Computed values

| Crystal | Space group | lab value | Method | Remark | Result |
|---|---|---|---|---|---|
| Ca7Fe2O10 | R-3m | - | r2SCAN+U+rVV10 | - | maximum local magnetic moment 3.69 Bohr magnetons; magnetisation μ_0M 0.00 T; E(lowest non-FM order) − E(FM) -125 meV per magnetic atom |
| CuFeS2 | F-43m | CuFeS2 (chalcopyrite, I-42d): ordered moment = 3.9 μB (for Fe) | DFT (r2SCAN) | - | maximum local magnetic moment 3.34 Bohr magnetons; magnetisation μ_0M 0.00 T; magnitude of the spin polarization at the Fermi level 0.0 %; E(lowest non-FM order) − E(FM) -198 meV per magnetic atom |
| Rb2PuO4 | I4/mmm | - | DFT (r2SCAN) | - | maximum local magnetic moment 1.90 Bohr magnetons; magnetisation μ_0M 0.00 T |
| PbLa2CoO6 | P21/c | - | DFT (r2SCAN) | - | maximum local magnetic moment 2.52 Bohr magnetons; magnetisation μ_0M 0.00 T; E(lowest non-FM order) − E(FM) -38 meV per magnetic atom |
| Y2Co2Ni15 | P63/mmc | - | DFT (r2SCAN) | - | maximum local magnetic moment 1.95 Bohr magnetons; magnetisation μ_0M 0.57 T; magnitude of the spin polarization at the Fermi level 72 %; E(lowest non-FM order) − E(FM) 18 meV per magnetic atom |
| Fe3CoRh2Si2 | P-4m2 | - | DFT (r2SCAN) | - | maximum local magnetic moment 3.15 Bohr magnetons; magnetisation μ_0M 1.32 T; magnitude of the spin polarization at the Fermi level 94 %; E(lowest non-FM order) − E(FM) 70 meV per magnetic atom |
| RbVMo2O8 | P-3m1 | - | r2SCAN+U | - | maximum local magnetic moment 1.47 Bohr magnetons; magnetisation μ_0M 0.00 T; E(lowest non-FM order) − E(FM) -2 meV per magnetic atom |
| Nb3MoCo8Al4 | Pm-3m | - | DFT (r2SCAN) | - | maximum local magnetic moment 1.26 Bohr magnetons; magnetisation μ_0M 0.51 T; magnitude of the spin polarization at the Fermi level 93 %; E(lowest non-FM order) − E(FM) 145 meV per magnetic atom |
| KCrSnO4 | Pm | - | DFT (r2SCAN) | - | maximum local magnetic moment 2.46 Bohr magnetons; magnetisation μ_0M 0.00 T; E(lowest non-FM order) − E(FM) -7 meV per magnetic atom |
| OsSBr9 | R3 | - | r2SCAN+rVV10 | - | maximum local magnetic moment 1.63 Bohr magnetons; magnetisation μ_0M 0.00 T; E(lowest non-FM order) − E(FM) -11 meV per magnetic atom |
| RbCu3V4O12 | Im-3 | - | DFT (r2SCAN) | - | maximum local magnetic moment 0.54 Bohr magnetons; magnetisation μ_0M 0.00 T; magnitude of the spin polarization at the Fermi level 100 % |
| Eu2BeZnSi2 | P-6m2 | - | DFT (r2SCAN) | - | maximum local magnetic moment 6.76 Bohr magnetons; magnetisation μ_0M 1.31 T; magnitude of the spin polarization at the Fermi level 92 %; E(lowest non-FM order) − E(FM) 22 meV per magnetic atom |
| Cs2Ag2CrSe4 | Ibam | - | r2SCAN+rVV10 | the magnetic order is undecided | maximum local magnetic moment 2.14 Bohr magnetons; magnetisation μ_0M 0.09 T; E(lowest non-FM order) − E(FM) 1 meV per magnetic atom |
| LaCrThN4 | I4mm | - | DFT (r2SCAN) | the magnetic order is undecided | maximum local magnetic moment 1.17 Bohr magnetons; magnetisation μ_0M 0.00 T; magnitude of the spin polarization at the Fermi level 0.0 %; E(lowest non-FM order) − E(FM) -2 meV per magnetic atom |
| HfCoSn | F-43m | - | DFT (r2SCAN) | - | maximum local magnetic moment 1.01 Bohr magnetons; magnetisation μ_0M 0.00 T; magnitude of the spin polarization at the Fermi level 0.0 %; E(lowest non-FM order) − E(FM) -14 meV per magnetic atom |
| NpPt2Si2 | P4/nmm | - | DFT (r2SCAN) | the magnetic order is undecided | maximum local magnetic moment 3.71 Bohr magnetons; magnetisation μ_0M 0.00 T; magnitude of the spin polarization at the Fermi level 0.0 %; E(lowest non-FM order) − E(FM) -1 meV per magnetic atom |